We ran PBE+D3 on 1:2 ordered perovskite Ba3MgTa2O9 (remark: of the electrons alone, at long wavelengths) and found that its refractive index n is 2.14 and its optical anisotropy Δn is 0.0263.

We ran BLYP on cristobalite-type BPO4 in I-4 (remark: of the electrons alone, at long wavelengths) and found that its refractive index n is 1.60 and its optical anisotropy Δn is 0.00448. Measurements on it find a refractive index of 1.597 (high-cristobalite type, at 589 nm, mean index) and a size of the birefringence of 0.0056 (at 589 nm).

When NH6AsO4 in I-42d is calculated with DFT (PBEsol) (remark: of the electrons alone, at long wavelengths), the refractive index n is 1.60 and the optical anisotropy Δn is 0.0956. Experimentally, it has a refractive index of 1.5232 (at 589 nm, along c).

We ran revPBE on orthorhombic KClO4 (remark: of the electrons alone, at long wavelengths) and found that its refractive index n is 1.42 and its optical anisotropy Δn is 0.00512. As measured, it has a refractive index of 1.4737 (orthorhombic).

We ran RPBE on tetragonal spinel LiZnNbO4 in P4322 (remark: of the electrons alone, at long wavelengths) and found that its refractive index n is 2.11 and its optical anisotropy Δn is 0.0662.

We ran revPBE+D3 on 8H hexagonal perovskite LiBa4Ta3O12 (remark: of the electrons alone, at long wavelengths) and found that its refractive index n is 2.16 and its optical anisotropy Δn is 0.0678.

We ran PBE0 on NaCl-type BaS (remark: of the electrons alone, at long wavelengths) and found that its refractive index n is 2.06 and its optical anisotropy Δn is 0.000. As measured, it has a refractive index of 2.15 (at 589 nm).

When EuWO4 in I41/a is calculated with DFT-LDA (remark: of the electrons alone, at long wavelengths), the refractive index n is 4.16 and the optical anisotropy Δn is 0.678.

When Bi4Si3O12 in I-43d is calculated with BLYP (remark: of the electrons alone, at long wavelengths), the refractive index n is 2.01 and the optical anisotropy Δn is 0.000. As measured, it has a refractive index of 2.05 (eulytine, at 589 nm).

When ceria (CeO2) in Fm-3m is calculated with r2SCAN meta-GGA (remark: of the electrons alone, at long wavelengths), the refractive index n is 2.63 and the optical anisotropy Δn is 0.000. Experiment gives it a refractive index of 2.2 (cubic, at 5000 nm).

When chalcostibite CuSbS2 is calculated with DFT (PBE) (remark: of the electrons alone, at long wavelengths), the refractive index n is 3.76 and the optical anisotropy Δn is 0.239.

We ran PBE+D3 on stibiocolumbite (NbSbO4) (remark: of the electrons alone, at long wavelengths) and found that its refractive index n is 2.49 and its optical anisotropy Δn is 0.0689. Measurements on it find a refractive index of 2.419 (stibiocolumbite, single crystal, at 589 nm, middle principal value).